Computed values

tetragonal Sr5Ba2Sb3O2 (I4/mmm, no. 139); r²SCAN+rVV10; resistivity times mean free path along worst axis 260 ×10⁻¹⁶ Ω m²; spin polarisation of current 27 %
rhombohedral W9C4 (R32, no. 155); r2SCAN; resistivity times mean free path along worst axis 20.0 ×10⁻¹⁶ Ω m²
orthorhombic Al4AuBa3 (Pmmn, no. 59); r2SCAN; resistivity times mean free path along worst axis 242 ×10⁻¹⁶ Ω m²
tetragonal ZnFe2Mn (P4/mmm, no. 123); r2SCAN; resistivity times mean free path along worst axis 11.8 ×10⁻¹⁶ Ω m²; spin polarisation of current 57 %